DFT results

Compound & System & Functional & Remark & Bader charge of the reacting Ru atom at the transition state [e] & Bader charge of the reacting O atom at the transition state [e] & Bader charge of the reacting C atom at the transition state [e] & Bader charge of the reacting H atom at the transition state [e] \\
\hline
ruthenium (0001) surface with an ordered (2×2) oxygen adlayer in hcp hollows at 1/4 monolayer coverage & reaction Ru(EtCp)2 → C14H17Ru* + H* (by C-H scission, with the H going to the surface's O; Ru(EtCp)2 = bis(ethylcyclopentadienyl)ruthenium), A = 1.01 nm² per cell & r2SCAN+rVV10 & the saddle covers only part of the step & 0.15 & -1.00 & -0.25 & 0.24 \\